Computed values

Formula, Symmetry, Method, Mean ε2 of the transitions between bands from 800 to 2500 nm, Mean absorption of a small sphere in water from 700 to 1350 nm [μm² per μm³], Mean absorption of a small sphere in water from 400 to 700 nm [μm² per μm³]
PrIr3Be2, P6/mmm, DFT-r2SCAN, 53.5, 2.5, 20.4